DFT results

cubic Mo15Co (Pm-3m) was studied in LDA, where its average DOS within approximately ±0.4 eV of the Fermi level equals 0.826 states/eV per atom, its spin polarisation near the Fermi level equals -3.30 % and its maximum local spin moment equals 1.045 μ_B. AgNCO (Pm) was studied in HSE06+D3, where its mean atomic volume equals 14.9 Å^3/atom. Within HSEsol+SOC, rhombohedral Ta2ZnC (R-3m) is found to have a calculated VBM–CBM gap of 0.00 eV. O (I4/mmm) (at 4 GPa, started as Fmmm) was studied in LDA (remark: doubtful: the cell's symmetry or starting geometry may have kept it from a lower structure), where its mean atomic volume equals 8.8 Å^3/atom. Within GAM, trigonal TiZrTaSe6 (P3m1) (+3% biaxial strain in the (0001) plane, other dimensions held) is found to have an average DOS within approximately ±0.2 eV of the Fermi level of 0.458 states/eV per atom. Within MACE-MPA-0 (machine-learned potential), monoclinic Ga4Al2NSb5 (Pm) (remark: without LO-TO splitting) is found to have a highest phonon wavenumber at q = 0 (without LO–TO splitting) of 460 1/cm. trigonal SnSi2C3 (P3m1) was studied in rev-vdW-DF2, where its enthalpy of formation equals 0.60 eV per atom. Within HSE06@PBE, hexagonal CsPbCO3H (P-6m2) (at 1.5 GPa) is found to have a calculated E_g^dir of 1.770 eV.